Computed values

Crystal	Case	Method	Remark	ΔE per added molecule (3.21 → 3.85 molecules/nm², ΔE < 0 favorable) [eV]	ΔE per added molecule (3.85 → 4.81 molecules/nm², ΔE < 0 favorable) [eV]
clean nickel (111) surface	ordered monolayer of the thiol C12H10S (R-SH → RS* + ½ H2, R = biphenyl-4-yl)	r2SCAN+rVV10 on rev-vdW-DF2 geometries	not checked against measurements; a small difference, which magnifies errors	-2.3	-2.7